- Ta8AlGaGe2 (P422), +2.4% (001) biaxial strain, out-of-plane dimension fixed: PET-OMAD-S (machine-learned potential) (remark: without LO-TO splitting) ω_max(Γ) 397 1/cm
- Sc3IrGa5 (P-62m): DFT-PBEsol (remark: without LO-TO splitting) ω_max(Γ) 248 1/cm
- Ti2Pt2Ni2InAl (P-4m2), -0.5% uniaxial strain along [001]: DFT-PBEsol (remark: without LO-TO splitting) ω_max(Γ) 328 1/cm
- Na2GeN2 (I4/mmm), +1.5% (100) biaxial strain, out-of-plane dimension fixed: SOGGA (remark: without LO-TO splitting) ω_max(Γ) 941 1/cm